First-principles data

* Co₆FeHf₂ (C2/m, no. 12): DFT-r2SCAN total magnetic moment per atom 1.20 Bohr magnetons per atom
* CuMnPt₃ (Cmcm, no. 63): DFT-PBEsol (remark: not the ground state) total magnetic moment per atom 0.74 Bohr magnetons per atom
* HfTiBr5I (Cm): HSE06+D3(BJ) total magnetic moment per atom 0.25 Bohr magnetons per atom
* CoNi₂Zn (P4/mmm, no. 123), (110) surface plane, 7.1 Å thick layer: optPBE-vdW total magnetic moment per atom 0.60 Bohr magnetons per atom
* Al₄Co₅Ti (P4/mmm, no. 123), (101) surface plane, 8.4 Å thick layer: DFT-r2SCAN (remark: doubtful) total magnetic moment per atom 0.32 Bohr magnetons per atom
* CoIr₂Ru₂ (Immm, no. 71): mBEEF total magnetic moment per atom 0.34 Bohr magnetons per atom
* Ni₃Pd (P4/mmm, no. 123), (110) surface plane, 7.3 Å thick layer: DFT-r2SCAN total magnetic moment per atom 0.66 Bohr magnetons per atom
* Ni₃Ru₅ (P3m1, no. 156), (112̄0) surface plane, 5.3 Å thick layer: DFT-PBEsol total magnetic moment per atom 0.17 Bohr magnetons per atom